* Zr₃Hf₂Ge₄ (space group P2₁/c, No. 14): Meep, on r2SCAN extinction ratio of the wire grid at 365 nm 32.2 dB, WGP transmittance at 365 nm 64 %
* LiBaSb (space group P63/mmc): Boltzmann equation in r2SCAN+rVV10 relative coherence contribution to the lattice thermal conductivity at 300 K (BTE, r2SCAN) 1.28 %, lattice thermal conductivity anisotropy ratio κ_max/κ_min at 300 K (BTE, r2SCAN) 1.11, worst-direction phonon thermal conductivity kph at 300 K (Boltzmann transport, r2SCAN) 3.49 W/(m K), mean ratio of phonon line width to phonon frequency at 300 K (DFT-BTE, r2SCAN) 0.79 %, average lattice thermal conductivity at 300 K (r2SCAN+rVV10) 3.76 W/(m K)
* LS2 (space group Ccc2, No. 37): HSE06 static dielectric constant ε0 5.0
* HfZr (space group P-6m2), (10-11) surface: r2SCAN specific surface energy 1.85 J/m²
* Ni3Si (space group Pm-3m): r2SCAN+rVV10 ratio of the two largest principal plasma energies (smaller/larger) 1, α_sol (flat surface) 34 %, daylight transmittance at a film thickness of 10 nm 16 %, LSPR quality factor −ε′/ε″ (λ = 633 nm) 0.43, R(633 nm) 69 %, ΔR between polarizations at 633 nm 0 points
* A15 V₃Sb (210) surface: r2SCAN specific surface energy 2.25 J/m²
* CuBTeS (space group Cc): Boltzmann equation in the hybrid HSE06 wave-like tunneling fraction of κL at 300 K from the Boltzmann transport equation with HSE06 1.29 %, anisotropy factor κ_lat(max)/κ_lat(min) at T = 300 K from the BTE with the HSE06 hybrid functional 1.38, lowest directional lattice thermal conductivity at 300 K from the Boltzmann transport equation with HSE06 5.45 W/(m K), phonon ⟨Γ/ω⟩ at 300 K (HSE06, BTE) 1.45 %, average lattice thermal conductivity at 300 K (HSE06) 6.42 W/(m K)
* Sc2GeP (space group Cmcm), (111) surface: r2SCAN specific surface energy 0.91 J/m²
* K2Pd4P3 (space group I-4m2): r2SCAN E_f -0.44 eV per atom
* AlInO₃ (space group P6₃/mmc, No. 194): r2SCAN, from the elastic constants compressional wave speed in the polycrystal 7.65 km/s, polycrystalline shear wave velocity vs 4.13 km/s, elastic Debye temperature 617 K
* Cs₂Te₃ (space group Cmc2₁, No. 36): DD-RSH-CAM with spin-orbit coupling computed E_gap 1.53 eV
* TiMnRa₄O₈ (space group Cmmm, No. 65), element: Ra: harmonic phonons (r2SCAN+U, with PBEsol+U's Born charges) lowest optical phonon frequency at Γ from r2SCAN+U (negative if imaginary) -128 cm^-1, max. phonon frequency at q = 0 (r2SCAN+U, without NAC) 648 cm^-1, lowest vibrational frequency among modes that double the unit cell (r2SCAN with Hubbard U, negative for an unstable mode) -129 cm^-1, wavenumber of the largest imaginary mode at the r²SCAN+U level (written as negative, 0 if absent) -129 cm^-1, highest lattice vibrational frequency from r2SCAN with a Hubbard U correction 649 cm^-1